First-principles data

* amorphous ternary oxide containing gallium and zinc in a mole ratio of 1 to 2, Ga atom (bonded to 4 O; 3.58 Å from the defect) at interstitial H (charge -1; as a hydroxyl; nearest metals Ga at 2.3 Å, Zn at 2.4 Å, Zn at 2.6 Å, Zn at 2.7 Å and Zn at 3.0 Å): DFT-r2SCAN (remark: not checked against measurements; a learned potential made the glass; metals trap two of the electrons, and in HSE06 such forms are almost never as stable as charge +1; includes a lasting rearrangement of the glass; without the cell's charged background, about 0.2 eV higher per unit of positive charge; with the core hole its sign may differ) initial-state Ga 1s binding-energy shift (relative to its element's mean in the defect-free film) 0.11 eV, initial-state Ga 1s binding-energy shift (relative to the same atom without the defect) 0.20 eV
* Ga₂O₃ in the amorphous state, Ga atom (neighbours O at 1.85, 1.92, 1.92, 1.97 and 2.22 Å; nearest metal Ga at 2.95 Å; 3.56 Å from the defect) at an O vacancy (charge +2; the missing O was bonded to 3 Ga; nearest metals Ga at 1.6 Å, Ga at 2.1 Å, Ga at 2.2 Å, Ga at 3.1 Å and Ga at 3.3 Å): DFT-r2SCAN (remark: not checked against measurements; a learned potential made the glass; includes a lasting rearrangement of the glass; without the cell's charged background, about 0.2 eV higher per unit of positive charge; with the core hole its sign may differ) initial-state Ga 1s binding-energy shift (relative to its element's mean in the defect-free film) 0.32 eV, initial-state Ga 1s binding-energy shift (relative to the same atom without the defect) 0.43 eV
* amorphous ternary oxide containing indium and gallium in a mole ratio of 2 to 1, Ga atom (neighbours O at 1.82, 1.85 and 1.86 Å; H at 1.63 Å; nearest metal Ga at 3.10 Å; 1.63 Å from the defect) at an O vacancy holding two H (charge 0; as two H on metals; the missing O was bonded to 2 In and 2 Ga; nearest metals Ga at 2.0 Å, Ga at 2.0 Å, In at 2.6 Å, In at 2.6 Å and Ga at 3.5 Å): DFT-r2SCAN (remark: not checked against measurements; a learned potential made the glass; with the core hole its sign may differ) initial-state Ga 1s binding-energy shift (relative to its element's mean in the defect-free film) 0.51 eV, initial-state Ga 1s binding-energy shift (relative to the same atom without the defect) 0.23 eV
* amorphous ternary oxide containing gallium and zinc in a mole ratio of 5 to 1, Ga atom (bonded to 4 O; 3.70 Å from the defect) at an O vacancy holding one H (charge +1; as H on metal; the missing O was bonded to 3 Ga; nearest metals Ga at 1.8 Å, Ga at 2.3 Å, Ga at 3.1 Å, Zn at 3.1 Å and Ga at 3.5 Å): DFT-r2SCAN (remark: not checked against measurements; a learned potential made the glass; without the cell's charged background, about 0.2 eV higher per unit of positive charge; with the core hole its sign may differ) initial-state Ga 1s binding-energy shift (relative to its element's mean in the defect-free film) 0.07 eV, initial-state Ga 1s binding-energy shift (relative to the same atom without the defect) 0.04 eV